DFT results

When a (11-20) slab of ZrPtGe [P6_3mc] (6.4 Å thin film) is calculated with r²SCAN+SOC, the surface energy is 2.04 J/m². We ran HSE06 on a (10-10) slab of Sc2Fe3Si [P6_3/mmc] (4.2 Å thin film) and found that its net magnetic moment is 1.04 μB per atom. We ran LDA on neutral cobalt on the titanium site (next to 4 Co, 1 Rh and 9 Ti) in Ti4RhCo [P4/mmm] (supercell of 24 atoms) and found that its density of states within about 0.4 eV of the Fermi level is 1.027 states/eV per atom and its largest spin moment on one atom is 0.000 μB. When a free-standing 2D crystal of ZrSn2PtSe8 [C2] (1L nanosheet) is calculated with rVV10, the electron affinity is 5.30 eV. When a (100) slab of InGa2As2Sb [I-4m2] (4.2 Å thin film) is calculated with LDA (remark: doubtful: it includes the strain energy of another functional's geometry), the surface energy is 0.59 J/m². We ran PBEsol on K2CuCoH6 [P-3m1] and found that its bulk modulus is 30 GPa. We ran PET-MAD-S 1.6 (machine-learned potential) on TiRhPtAu [I-4m2] (remark: without LO-TO splitting) and found that its highest zone-center phonon frequency is 207 cm⁻¹. We ran r²SCAN+SOC on Hf3Zr6N [Cmc2_1] and found that its density of states within about 0.4 eV of the Fermi level is 0.740 states/eV per atom. We ran HSE06 on substitutional bromine on the tellurium site (site 3 of 3) in Ag3PTe4 [Pmn2_1] (doped with 12.5% bromine) (remark: doubtful) and found that its theoretical widest gap near the Fermi level is 0.563 eV. We ran r²SCAN on a (100) slab of Cu2Ge3O8 [C2/m] (9.6 Å thin film) (remark: not the ground state) and found that its surface energy is 0.65 J/m². We ran LDA+SOC on a (0001)-oriented film of Ir4Co (approx. thickness: 11 Å, orientation: {111} (parent cubic basis), substitution: Pt for outermost Ir) and found that its density of states within about 0.2 eV of the Fermi level is 1.129 states/eV per atom, its largest spin moment on one atom is 1.139 μB and its largest orbital moment on one atom, in size is 0.077 μB. When Ta8NiB6 [Amm2] (close pair) is calculated with PBEsol, the density of states within about 0.4 eV of the Fermi level is 0.353 states/eV per atom and the interaction energy of the pair (negative for attraction) is -0.631 eV. We ran HSE06 on CuSnF6 [P-1] and found that its largest spin moment on one atom is 0.864 μB. We ran r²SCAN on Zr4PtCu [P4/mmm] and found that its density of states within about 0.4 eV of the Fermi level is 0.672 states/eV per atom. When Sr4As2ClBr [P2/m] is calculated with HSE06, the shear modulus (Hill average) is 17.52 GPa, the Young's modulus (Hill average) is 43.81 GPa, the Poisson's ratio (Hill average) is 0.250, the longitudinal speed of sound in a polycrystal is 3.661 km/s, the transverse speed of sound in a polycrystal is 2.112 km/s and the elastic Debye temperature is 218.7 K. When a neutral vacant antimony site (site 3 of 3) in Ga2Al5As4Sb3 [R3m] (supercell of 42 atoms) is calculated with HSE12 (remark: doubtful), the net spin moment of the cell is 1 μB.